[DFT (PBEsol)] TaMoAsP (No. 44): average DOS within approximately ±0.2 eV of the Fermi level = 0.380 states/eV per atom, Fermi-surface average of v_F = 4.838 10⁵ m/s, arithmetic mean of the Voigt and Reuss shear moduli = 115.6 GPa, Hill Young's modulus E_H = 293.5 GPa, unscreened plasma energy averaged over polarisation directions = 4.122 eV, ρ_0λ averaged over transport directions = 15.68 10⁻¹⁶ Ω m²
[r²SCAN+SOC] Hf4AsN2S (No. 187), on the lattice of Hf4AuN2S: average DOS within approximately ±0.2 eV of the Fermi level = 0.366 states/eV per atom
[WC] MoPt4 (I4/m), +0.5% biaxial strain in the (001) plane: average DOS within approximately ±0.2 eV of the Fermi level = 0.928 states/eV per atom
[DFT-LDA] CuAuSn (F-43m): average DOS within approximately ±0.2 eV of the Fermi level = 0.327 states/eV per atom, Fermi-surface average of v_F = 12.38 10⁵ m/s, arithmetic mean of the Voigt and Reuss shear moduli = 20.87 GPa, Hill Young's modulus E_H = 59.14 GPa, elastic stiffness constant C11 = 144.1 GPa, elastic stiffness constant C12 = 105.9 GPa
[HISS] MgAgZn2 (No. 123): average DOS within approximately ±0.2 eV of the Fermi level = 0.259 states/eV per atom, Fermi-surface average of v_F = 13.09 10⁵ m/s
[WC] NiCu2Pt (No. 123), on the lattice of NiCu2In: average DOS within approximately ±0.2 eV of the Fermi level = 1.342 states/eV per atom, Fermi-surface average of v_F = 2.578 10⁵ m/s, degree of spin polarisation around E_F = -16.45 %, maximum local spin moment = 0.126 Bohr magnetons
[r2SCAN meta-GGA] Sr3PdAs4 (No. 71), +2.4% biaxial strain in the (001) plane: average DOS within approximately ±0.2 eV of the Fermi level = 0.219 states/eV per atom, strain-induced change in total energy = 8.990 meV per atom, avg. in-plane stress (+ = tension) = 2.152 GPa
[rMS-RPBEl] TiAu3 (I4/mmm): average DOS within approximately ±0.2 eV of the Fermi level = 0.728 states/eV per atom, Fermi-surface average of v_F = 3.743 10⁵ m/s
[mBEEF] LaTiSi (No. 129): average DOS within approximately ±0.2 eV of the Fermi level = 1.199 states/eV per atom
[WC] NbRuIrCo (Pmmm), +1.6% biaxial strain in the (001) plane, other dimensions held: average DOS within approximately ±0.2 eV of the Fermi level = 0.891 states/eV per atom, Fermi-surface average of v_F = 3.916 10⁵ m/s
[DFT-LDA] Sc4InN2S (P-6m2): average DOS within approximately ±0.2 eV of the Fermi level = 0.435 states/eV per atom
[HSE06 hybrid DFT] Sr2NiP (Amm2), on the lattice of Ca2NiP: average DOS within approximately ±0.2 eV of the Fermi level = 0.502 states/eV per atom, Fermi-surface average of v_F = 3.359 10⁵ m/s